{"formula": "hydroxylated monoclinic HfO2(-111), with 2.3 terminal OH and 2.3 bridging OH per nm²", "case": "surface Hf atom (bonded to 6 O, and to Cl of the adsorbate; 1.5 Å below the adsorbate-free surface's top heavy atom; one of 2 alike) beside reacted Si(nPr)Cl3 (split into C3H7Cl2Si (on Hf and O) and Cl (on Hf)), coverage 0.76 per nm²", "xc": "r2SCAN+rVV10", "remark": "other products may be lower", "shortest bond length Hf-O [Å]": 1.99, "longest bond length Hf-O [Å]": 2.43, "bond length Hf-Cl (to the adsorbate) [Å]": 2.48}
{"formula": "LiTl", "sg": "Pm-3m", "case": "r2SCAN structure", "xc": "HSE06 + Boltzmann transport with a constant mean free path", "remark": "not checked against measurements", "transverse orbital magnetoresistance Δρ/ρ (averaged over three axes, with field times mean free path at 100 T nm) [%]": 0.95, "transverse orbital magnetoresistance Δρ/ρ (averaged over three axes, with field times mean free path at 1000 T nm) [%]": 28, "longitudinal orbital magnetoresistance Δρ/ρ (averaged over three axes, with field times mean free path at 100 T nm) [%]": 0.56, "longitudinal orbital magnetoresistance Δρ/ρ (averaged over three axes, with field times mean free path at 1000 T nm) [%]": 16}
{"formula": "second transition state in the aqueous cleavage of the Si-Si bond of SiH2(OH)-SiH(SiH3)2 (a cluster model of silicon) by F⁻", "case": "3 further explicit waters, etchant at 1 mol/L, associative path; at this point: Si-Si breaks", "xc": "ωB97M-V/SMD//B3LYP-D4", "Si-Si Wiberg bond order (bond to the leaving group)": 0.25, "intrinsic atomic orbital charge on the central Si [e]": 1.36, "intrinsic atomic orbital charge on the leaving Si [e]": -0.40}
{"formula": "yttrium aluminum garnet (Y3Al5O12)", "case": "B_{i} defect", "xc": "G₀W₀@r2SCAN + r2SCAN relaxation energies", "remark": "a lower state may be missing; the host's gap may be too narrow; not converged with the cell's size; not checked against measurements", "transition level above valence band (+1/0) [eV]": 6.19, "transition level above valence band (0/-1) [eV]": 6.16}
{"formula": "aqueous cleavage of the Zn-O bond of Zn(OH)(H2O)2-OZn(OH)(H2O)2 (a cluster model of an oxide of In, Ga, Zn or Sn, such as IGZO or ITO) by H2O2 (keeping its O-O bond)", "case": "3 additional explicit H₂O, etchant at 1 mol L⁻¹, path starting with binding of the new group at the metal center", "xc": "r2SCAN-D4/SMD//B3LYP-D4", "remark": "this method missed its lab check; includes the metal's uptake of water; the metal may hold too few waters; forms with a further bridge, which can be much lower, were left out", "Gibbs energy of the reactant complex relative to the separated reactants (25 °C) [kJ/mol]": -20.2, "Gibbs energy of the first transition state relative to the separated reactants (Zn-O forms and 2 H transfers, 25 °C) [kJ/mol]": -12.5, "Gibbs energy of the intermediate relative to the separated reactants (with the bond whole and a new group other than water on the metal, 25 °C) [kJ/mol]": -12.0, "Gibbs energy of the second transition state relative to the separated reactants (Zn-O breaks, 25 °C) [kJ/mol]": 6.7, "Gibbs energy of the product complex relative to the separated reactants (25 °C) [kJ/mol]": -5.1}
{"formula": "the reaction CH2C(C)CH* → CH2CC* + CH* on Ru(0001)", "xc": "r2SCAN+rVV10//rev-vdW-DF2", "remark": "the same calculation in rev-vdW-DF2 missed its lab check", "activation barrier from the adsorbed reactant [eV]": 0.85}
{"formula": "conversion of the SiH3OC(CH3)(CHC(CH3)(O)) adsorbate to acetylacetonate and SiH3 adspecies at the Si-terminated (011) surface of the MnP-type phase of RhSi (unit cell with b < a < c)", "case": "acac: acetylacetonate", "xc": "rev-vdW-DF2", "remark": "DFT didn't follow the whole path", "O-Si distance in the transition state (breaking bond) [Å]": 2.18, "magnitude of the transition state's imaginary frequency (rigid slab) [cm-1]": 484, "net Bader charge on the adsorbate in the transition state [e]": -0.71, "zero-point correction to the forward barrier [eV]": -0.08}
{"formula": "polar Ab Bc configuration of parallel bilayer BN", "case": "under +4% biaxial strain, stacking listed bottom to top, anions in uppercase", "xc": "rev-vdW-DF2", "remark": "not checked against measurements; sensitive to the choice of valence shells", "interlayer spacing between the facing atomic planes [Å]": 3.284}
{"formula": "overlayer of Al2O3 on (001)-oriented In0.5Ga0.5As terminated by cations", "case": "Al atom (bonded to 5 O at 1.74 to 2.13 Å; 3.5 Å from the defect's centre; 5.2 Å into the amorphous Al2O3 from the interface) at an O vacancy (charge +2; 5.8 Å into the amorphous Al2O3 from the interface) in a stack", "xc": "PBEsol ΔSCF on HSE06 geometries", "remark": "atoms' shifts narrowly missed their lab check; one small model of the interface; the alloy is an ordered stand-in; atoms move off their sites; the frozen core made Al's shifts 12% off in test molecules", "core-level Al 2p binding-energy shift (relative to the mean line inside the amorphous Al2O3 without the defect) [eV]": 0.41, "initial-state part of the Al 2p shift (relative to the mean line inside the amorphous Al2O3 without the defect) [eV]": 0.43, "final-state (screening) part of the Al 2p shift (relative to the mean line inside the amorphous Al2O3 without the defect) [eV]": -0.02}
{"formula": "α-Al2O3", "case": "F_{O}–V_{Al} complex, charge 0, spin 1, about C1 symmetry, nucleus: Al with 6 O at 1.84 to 2.00 Å, 1.87 Å from the atom with the most spin", "xc": "PBEsol on HSE06 geometries", "remark": "the isotropic part lacks core polarization", "isotropic ²⁷Al hyperfine coupling a [MHz]": -8.34, "axial ²⁷Al hyperfine coupling b (A∥ = a + 2b) [MHz]": 0.40}
{"formula": "Ge(100)-(2×1), with one H on each dimer atom", "case": "reaction Ge-H* + SiH3Cl → Ge-SiH2Cl* + H2, 1.28 nm² cell", "xc": "rev-vdW-DF2//r2SCAN+rVV10", "remark": "not checked against measurements", "reaction energy (from the separated reactants to the adsorbed products) [eV]": -0.45, "reaction energy (from the separated reactants to the separated products) [eV]": -0.40, "desorption energy of the gaseous product [eV]": 0.04}
{"formula": "amorphous form of InGaZnO4", "case": "O atom (bonded to 1 In and 3 Zn; 2.70 Å from the defect) at an O vacancy holding one H (charge -1; as H on metal; the missing O was bonded to 2 Ga and 1 Zn; nearest metals Ga at 1.9 Å, Zn at 2.1 Å, Ga at 2.7 Å, Ga at 3.1 Å and Zn at 3.4 Å)", "xc": "HSE06 on r2SCAN geometries", "remark": "such values missed their lab check; a learned potential made the glass; it may ionize in a larger cell; metals trap two of the electrons, and in HSE06 such forms are almost never as stable as charge +1", "quadrupole coupling C_Q of ¹⁷O [MHz]": -2.62}